Simulation summary

OH-terminated amorphous HfO$_{2}$ (6.7 OH nm⁻²), tetrakis(ethylmethylamido)hafnium adsorbed on a full inhibitor layer of ethanol (bound by EtOH + OH* → C2H5O* + H2O; 5.9 per nm²), less one molecule per cell,, 1.19 nm² cell / transition-state theory on rev-vdW-DF2//r2SCAN+rVV10 (remark: not checked against measurements; crowded by its periodic images; one patch of a glass that a learned potential made; with estimated vibrations) / lg(k$_{des}$/s⁻¹), molecular desorption, T = 150 °C: 11.6